Simulation summary

Crystal	Space group	Case	Functional	Remark	Surface energy σ [J/m^2]	measured
Zr2As3Se	P4mm	(111) face	DFT (PBEsol)	-	0.84	-
Ti2NiSi2	C2/m	(20-1) face, spin-restricted	DFT (r2SCAN)	-	1.97	-
Mo2Be3B2	Cmmm	(010) surface	DFT (r2SCAN)	perhaps lowered by a distortion	1.85	-
BaAg2GeTe4	I222	(001) face	DFT (r2SCAN)	-	0.27	-
SnH4	C2/c	(11-3) face	r²SCAN+rVV10	-	0.09	-
hexagonal WC	P-6m2	(11-20) surface	DFT (r2SCAN)	-	4.04	WC (P-6m2): mean surface energy 2.8 J/m²
Ca7LaF16	Fm-3m	(100) surface	DFT (r2SCAN)	-	0.62	-
NaBa4Al2B8O18Cl3	P42nm	(110) face	DFT (r2SCAN)	-	0.92	-
ErPdSb	F-43m	(210) surface	DFT (r2SCAN)	-	1.31	-
zircon-type NdCrO4	-	(310) face	DFT (r2SCAN)	-	0.68	-
Y2Ni2Cu	Immm	(013) face, spin-restricted	DFT (PBEsol)	-	1.40	-
PtBrCl	R-3m	(12-32) surface	r²SCAN+rVV10	-	0.18	-
Zr2CoCuSn2	P3m1	(0001) face	DFT (r2SCAN)	-	1.66	-
ZrPdZn	P63/mmc	(10-12) face	DFT (r2SCAN)	-	1.56	-
wurtzite InN	P63mc	(10-10) surface	DFT (r2SCAN)	-	1.45	-
Ti4InN2	Cmcm	(001) face	DFT (r2SCAN)	-	1.76	-